Simulation summary

## Pb2IrO6 (space group P42/mnm)
r2SCAN results
mean atomic volume: 13 Å^3/atom

## Ni2Te3O8(100) surface (space group C2/c)
r2SCAN+U results
specific surface energy: 0.5 J/m2

## AlLu3O6 (space group Cmc2_1)
r2SCAN results
volumetric mass density: 8.75 g/cm3
E_hull (compound itself excluded from the hull): 30 meV atom⁻¹
cohesive energy: 7.07 eV atom⁻¹

## GaCo2Y6 (space group Immm)
r2SCAN results
formation energy: -0.2 eV atom⁻¹

## Sb2Te3 (space group R-3m), Sb-site Cd (Cd_Sb)
the study of a defect (r2SCAN+rVV10, against HSE06's band edges) results
mid-gap defect formation energy in the most favourable chemical-potential limit: -0.15 eV

## Cu2CdSnTe3S (space group Cm), (100) surface
r2SCAN+rVV10 results
remark: may be polar
specific surface energy: 0.5 J/m2

## GaZn2O2N (space group Cmc2_1)
HSE06+D3 results
computed lowest direct bandgap: 2.70 eV
computed band gap with SOC: 2.69 eV
volumetric mass density: 5.92 g/cm3
E_hull (compound itself excluded from the hull): 20 meV atom⁻¹

## Ti3Si2 (space group P4/mbm), (211) surface
RPBE results
RPBE-calculated nitrogen adsorption energy ΔE_N*: -2.35 eV

## VB3 (space group C2/m)
r2SCAN results
formation energy: -0.5 eV atom⁻¹

## Zn2CdMgTe4 (space group I-4)
DD-r2SCANH with spin-orbit coupling results
difference between the lowest direct and fundamental band gaps (E_dir − E_g) in DD-r2SCANH: 0.00 eV

## ordered Sb2Se1.5S1.5(103) surface (space group P2_1/m)
r2SCAN+rVV10 results
specific surface energy: 0.3 J/m2

## Ni3Pu2Si (space group P6_3/mmc)
r2SCAN results
mean atomic volume: 15 Å^3/atom

## Ga2SiTe (space group I-42d)
r2SCAN results
volumetric mass density: 4.75 g/cm3
E_hull (compound itself excluded from the hull): 25 meV atom⁻¹
cohesive energy: 3.35 eV atom⁻¹

## AlGa15Mg8Si8As32 (space group I-4)
r2SCANh results
formation energy: -0.5 eV atom⁻¹

## Sn5Cu6Ca3 (space group Immm)
r2SCAN+rVV10 results
elongation of the equilibrium crystal shape: 1.1
flatness of the Wulff construction: 1.094
Wulff area ratio A_{hkl}/A_total for the dominant form: 20 %
average surface energy of the equilibrium crystal shape: 1.05 J/m2
E_form (5 nm NP): -0.193 eV atom⁻¹
sphericity Ψ of the equilibrium particle shape: 0.96

## BeCd3S4 (space group P-43m)
HSE06 results
computed E_g: 2.8 eV

## ScSbTe3 (space group Pnma), (001) surface
RPBE results
RPBE-calculated hydrogen adsorption energy ΔE_H*: 1.33 eV

## Ni24Sr23BaO72 (space group Cm)
r2SCAN+U results
computed E_g: 2.0 eV

## Na2NiSnO4 (space group P2/m)
r2SCAN+U results
formation energy: -1.8 eV atom⁻¹

## Hf4CaSr3O12 (space group Pm)
r2SCAN results
rigidity modulus: 97 GPa
elastic modulus (E): 243 GPa

## CuGdKO3(001) surface (space group C2/m)
r2SCAN+U+rVV10 results
VBM depth below vacuum: 2.2 eV

## Be15FeO16 (space group Cm)
PBE0 results
mean atomic volume: 7 Å^3/atom

## GaLa2N3 (space group C2/c)
r2SCAN+rVV10 results
electron effective mass: 1.35 m_0

## ordered Cd0.75Zn0.25Se (space group P-43m)
r2SCAN results
mean atomic volume: 27 Å^3/atom

## Pt40RuFe15 (space group P1)
r2SCAN results
volumetric mass density: 17.64 g/cm3
E_hull (compound itself excluded from the hull): 80 meV atom⁻¹
cohesive energy: 5.64 eV atom⁻¹
DOS at E_F: 0.70 per eV per atom

## BiRb4AsI10O30 (space group C2)
r2SCANh results
mean atomic volume: 18 Å^3/atom

## RhAs (space group Pnma), (011) surface
r2SCAN results
DFT-r2SCAN adsorption energy of atomic oxygen: 1.52 eV
DFT-r2SCAN adsorption energy of atomic carbon: 3.65 eV
E_ads(C) − E_ads(O) (r2SCAN): 2.121 eV

## ordered Mg0.2Cd0.8S (space group P3m1)
r2SCAN results
formation energy: -1.0 eV atom⁻¹

## NiMn15Ca8Sb16 (space group Cm)
r2SCAN+rVV10 results
bulk modulus B_0: 48 GPa

## SnBeSb2(110) surface (space group I-42d)
r2SCAN+rVV10 results
specific surface energy: 0.8 J/m2

## RuPS (space group P2_1/c)
HSE06 results
computed E_g: 1.2 eV

## AgTaO3 (space group R-3c)
r2SCAN results
formation energy: -2.2 eV atom⁻¹